crystal, symmetry, case, theory, remark, energy of formation [eV per atom]
Ti4InO3, "P6_3/mmc, #194", -, MACE-MPA-0 (machine-learned potential), -, -1.94
UZn2Ge2, "I4/mmm, #139", -, r²SCAN, -, -0.22
ScMn2Ga4, I4/mmm, -, r²SCAN, -, -0.38
As2NbTe3, "P-3m1, #164", -, MS2, doubtful: it includes the strain energy of another functional's geometry, 0.13
Ti6CoS2, "P-62m, #189", -, PET-OMat-S (machine-learned potential), -, -0.78
Hg3ZnSTe3, "R3m, #160", -, LDA, doubtful: it includes the strain energy of another functional's geometry, -0.23
Ca2Ir2Pb, Immm, -, SCAN, doubtful: it includes the strain energy of another functional's geometry, -0.46
AgPd2Zn, "Fm-3m, #225", starting from the Fm-3m structure, r2SCAN+SOC, -, -0.32